## stannic iodate [P-1]
r2SCAN+rVV10 results
layer ionisation energy: 6.92 eV
layer electron affinity: 3.53 eV
layer thickness between outermost nuclei: 6.83 Å
layer spacing in the crystal: 8.33 Å
shortest contact between layers: 2.60 Å

## SbP₅O₁₅ [P2₁/m]
r2SCAN+rVV10 results
layer ionisation energy: 8.70 eV
layer electron affinity: 7.82 eV
layer thickness between outermost nuclei: 11.54 Å
layer spacing in the crystal: 7.53 Å
shortest contact between layers: 2.73 Å

## protactinium chloride (PaCl₃) [Cmcm]
r2SCAN+rVV10 results
layer ionisation energy: 4.40 eV
layer electron affinity: 3.84 eV
layer thickness between outermost nuclei: 4.45 Å
layer spacing in the crystal: 7.09 Å
shortest contact between layers: 3.40 Å

## Pt₂Te₃S [C2/m]
r2SCAN+rVV10 results
layer ionisation energy: 4.88 eV
layer electron affinity: 4.38 eV
layer thickness between outermost nuclei: 3.52 Å
layer strain when freed: -0.4 %
layer spacing in the crystal: 6.10 Å
shortest contact between layers: 3.71 Å

## NaICl4 [C2/c]
r2SCAN+rVV10 results
layer ionisation energy: 7.54 eV
layer electron affinity: 4.80 eV
layer thickness between outermost nuclei: 5.41 Å
layer spacing in the crystal: 7.01 Å
shortest contact between layers: 3.50 Å

## K2CaSn2S4 [C2/m]
r2SCAN+rVV10 results
layer ionisation energy: 4.82 eV
layer electron affinity: 2.29 eV
layer thickness between outermost nuclei: 5.89 Å
layer spacing in the crystal: 8.15 Å
shortest contact between layers: 3.23 Å

## sodium tin bromide (Na₂SnBr₆) [P-31m]
r2SCAN+rVV10 results
layer ionisation energy: 7.74 eV
layer electron affinity: 4.96 eV
layer thickness between outermost nuclei: 3.08 Å
layer strain when freed: 0.4 %
layer spacing in the crystal: 6.40 Å
shortest contact between layers: 3.95 Å

## bismuth copper fluoride (BiCuF₆) [C2/m]
r2SCAN+rVV10 results
layer ionisation energy: 8.52 eV
layer electron affinity: 7.50 eV
layer thickness between outermost nuclei: 2.58 Å
layer spacing in the crystal: 3.75 Å
shortest contact between layers: 2.57 Å

## SnF2 [P-3m1]
r2SCAN+rVV10 results
layer ionisation energy: 5.31 eV
layer electron affinity: 1.36 eV
layer thickness between outermost nuclei: 5.28 Å
layer strain when freed: -4.7 %
layer spacing in the crystal: 4.45 Å
shortest contact between layers: 2.91 Å

## Ce₂GeAt₂ [P-3m1]
r2SCAN+rVV10 results
layer ionisation energy: 4.44 eV
layer electron affinity: 4.22 eV
layer thickness between outermost nuclei: 7.62 Å
layer strain when freed: 0.0 %
layer spacing in the crystal: 11.10 Å
shortest contact between layers: 4.31 Å

## ThOBr [R-3m]
r2SCAN+rVV10 results
layer ionisation energy: 3.90 eV
layer electron affinity: 2.81 eV
layer thickness between outermost nuclei: 6.90 Å
layer strain when freed: 0.0 %
layer spacing in the crystal: 10.00 Å
shortest contact between layers: 3.89 Å

## CuSb₆O₈(SO₄)₂ [P-1]
r2SCAN+rVV10 results
layer ionisation energy: 7.13 eV
layer electron affinity: 5.81 eV
layer thickness between outermost nuclei: 8.84 Å
layer spacing in the crystal: 9.15 Å
shortest contact between layers: 2.81 Å